Computed values

- the aqueous equilibrium [Si(C3H2O4)(OH)3]⁻ + H2O ⇌ [Si(C3H2O4)(OH)4]²⁻ + H⁺, ligand, in any protonation state: malonate: r2SCAN-D4/SMD//B3LYP-D4 with 12 explicit outer waters (remark: the same calculation in ωB97M-V/SMD missed its lab check; the method's mean absolute error on like measurements is 2.6 log units; a species often fell apart among outer waters) pKa value at 25 °C 8.3